DFT results

Q: What does r2SCAN+rVV10 give for bis(ethylcyclopentadienyl)ruthenium adsorbed on a full inhibitor layer of methanethiol (bound by MeSH → CH3S* + ½ H2; 6.3 per nm²), less one molecule per cell, on clean (0001) surface of ruthenium (in-plane cell area 1.57 nm²) (remark: not checked against measurements)?
A: The molecular adsorption energy (negative if bound) is -0.83 eV.

Q: What does rev-vdW-DF2//r2SCAN+rVV10 give for HfCl4 adsorbed on a full inhibitor layer of pentanenitrile (bound by BuCN → C5H8N* + ½ H2; 2.7 per nm²), less one molecule per cell, on bare W(110) (1.48 nm² cell) (remark: not checked against measurements)?
A: The molecular adsorption energy (negative if bound) is -2.15 eV.

Q: What does r2SCAN+rVV10 give for MoO2Cl2 adsorbed on a full inhibitor layer of 1,3-dimethylimidazol-2-ylidene (bound by IMe → C5H7N2* + ½ H2; 2.6 per nm²), less one molecule per cell, on clean (110) surface of molybdenum (in-plane cell area 1.54 nm²) (remark: not checked against measurements; its electronic state is in doubt)?
A: The molecular adsorption energy (negative if bound) is -5.30 eV.

Task: estimate the ωB97M-V//r2SCAN+rVV10 result for tricarbonyl(trimethylenemethane)ruthenium adsorbed on a full inhibitor layer of benzotriazole (bound by benzotriazole + OH* → C6H4N3* + H2O; 2.1 per nm²) on amorphous SiO2 surface with an OH density of 4.1 nm⁻² (in-plane cell area 1.45 nm²) (remark: not checked against measurements; one patch of a glass that a learned potential made; the slab has a lower form).
Answer: molecular adsorption energy (negative if bound) -0.87 eV

Q: What does optB88-vdW//r2SCAN+rVV10 give for tetrakis(dimethylamido)hafnium adsorbed on a full inhibitor layer of butylphosphonic acid (bound by BuPO3H2 → PC4H10O3* + ½ H2; 5.6 per nm²) on TiN (100), bare (in-plane cell area 1.78 nm²) (remark: not checked against measurements; its electronic state is in doubt)?
A: The molecular adsorption energy (negative if bound) is -0.74 eV.

Task: estimate the r2SCAN+rVV10 result for H2 adsorbed on a full inhibitor layer of trimethoxy(propyl)silane (bound by Si(nPr)(OMe)3 + H* → SiC5H13O2* + CH4O; 2.5 per nm²) on amorphous HfO2 surface with an OH density of 6.7 nm⁻² (in-plane cell area 1.19 nm²) (remark: this method missed its lab check on layers' densities and losses; one patch of a glass that a learned potential made; the reference surface relaxed to a lower form).
Answer: molecular adsorption energy (negative if bound) -0.05 eV

Q: What does r2SCAN+rVV10 give for HfCl4 adsorbed on a full inhibitor layer of 1-octanethiol (bound by OctSH → C8H17S* + ½ H2; 6.1 per nm²) on clean (111) surface of copper (in-plane cell area 1.48 nm²) (remark: not checked against measurements)?
A: The molecular adsorption energy (negative if bound) is -0.29 eV.

Task: estimate the r2SCAN+rVV10 result for MoO2Br2 adsorbed on a full inhibitor layer of aniline (bound by aniline + OH* → C6H6N* + H2O; 4.5 per nm²) on amorphous Al2O3 surface with an OH density of 7.2 nm⁻² (in-plane cell area 1.11 nm²) (remark: not checked against measurements; one patch of a glass that a learned potential made; the slab has a lower form).
Answer: molecular adsorption energy (negative if bound) -0.32 eV

Task: estimate the HSE06-D3(BJ)//r2SCAN+rVV10 result for (cyclopentadienyl)trimethoxohafnium adsorbed on a full inhibitor layer of acetylacetone (enol) (bound by Hacac + NH2* → C5H7O2* + NH3; 3.4 per nm²) on amorphous Si3N4 surface with 4.3 NH2 nm⁻² and 4.3 NH nm⁻² (in-plane cell area 1.16 nm²) (remark: not checked against measurements; one patch of a glass that a learned potential made; the slab has a lower form).
Answer: molecular adsorption energy (negative if bound) -0.88 eV

Task: estimate the HSE06-D3(BJ)//r2SCAN+rVV10 result for PH3 adsorbed on Si(100)-(2×1), with one Cl on each dimer atom (1.18 nm² cell) (remark: not checked against measurements).
Answer: molecular adsorption energy (negative if bound) -0.18 eV

Task: estimate the r2SCAN+rVV10 result for Ge2H6 adsorbed on H-terminated Si0.5Ge0.5(100)-(2×1) (one H per dimer atom) (in-plane cell area 1.22 nm²) (remark: not checked against measurements; one random arrangement of the alloy).
Answer: molecular adsorption energy (negative if bound) -0.37 eV

Task: estimate the HSE06-D3(BJ)//r2SCAN+rVV10 result for MoCl5 adsorbed on a full inhibitor layer of bis(dimethylamino)dimethylsilane (bound by SiMe2(NMe2)2 + H* → SiC4H12N* + C2H7N; 2.0 per nm²), less one molecule per cell, on amorphous TiO2 surface with an OH density of 4.1 nm⁻² (in-plane cell area 1.46 nm²) (remark: not checked against measurements; one patch of a glass that a learned potential made).
Answer: molecular adsorption energy (negative if bound) -1.65 eV

Q: What does HSE06-D3(BJ)//r2SCAN+rVV10 give for butylphosphonic acid adsorbed on hydroxylated monoclinic ZrO2(-111), with 4.5 bridging OH per nm² (1.33 nm² cell) (remark: not checked against measurements; includes a rearrangement of the surface)?
A: The molecular adsorption energy (negative if bound) is -2.69 eV.

Q: What does r2SCAN+rVV10 give for (benzene)(1,3-cyclohexadiene)ruthenium adsorbed on Mo native oxide, modeled as a-MoO3 with 4.1 OH/nm² (in-plane cell area 1.46 nm²) (remark: not checked against measurements; one patch of a glass that a learned potential made)?
A: The molecular adsorption energy (negative if bound) is -1.84 eV.

Q: What does HSE06-D3(BJ)//r2SCAN+rVV10 give for MoO2Cl2 adsorbed on a full inhibitor layer of butanethiol (bound by BuSH + OH* → C4H9S* + H2O; 3.1 per nm²) on amorphous Ta2O5 surface with an OH density of 4.7 nm⁻² (in-plane cell area 1.27 nm²) (remark: not checked against measurements; includes a rearrangement of the surface; one patch of a glass that a learned potential made; the slab has a lower form)?
A: The molecular adsorption energy (negative if bound) is -1.14 eV.